{"compound": "gaseous [TaCl5]2", "system": "name: tantalum pentachloride dimer", "method": "G0W0@ωB97X-D3(BJ)//ωB97X-D3(BJ)", "remark": "not checked against measurements", "BE of occupied level 1 (levels counted from the highest, degeneracies grouped) [eV]": 11.3, "BE of occupied level 2 (levels counted from the highest, degeneracies grouped) [eV]": 11.7, "BE of occupied level 3 (levels counted from the highest, degeneracies grouped) [eV]": 12.1, "BE of occupied level 4 (levels counted from the highest, degeneracies grouped) [eV]": 12.4, "BE of occupied level 5 (levels counted from the highest, degeneracies grouped) [eV]": 12.7, "BE of occupied level 6 (levels counted from the highest, degeneracies grouped) [eV]": 13.5}
{"compound": "gaseous RuMeF2", "system": "name: difluoro(methyl)ruthenium", "method": "G0W0@ωB97X-D3(BJ)//ωB97X-D3(BJ)", "remark": "not checked against measurements", "BE of occupied level 1 (levels counted from the highest, degeneracies grouped) [eV]": 9.8, "BE of occupied level 2 (levels counted from the highest, degeneracies grouped) [eV]": 10.5, "BE of occupied level 3 (levels counted from the highest, degeneracies grouped) [eV]": 10.8, "BE of occupied level 4 (levels counted from the highest, degeneracies grouped) [eV]": 11.2, "BE of occupied level 5 (levels counted from the highest, degeneracies grouped) [eV]": 11.7, "BE of occupied level 6 (levels counted from the highest, degeneracies grouped) [eV]": 12.8}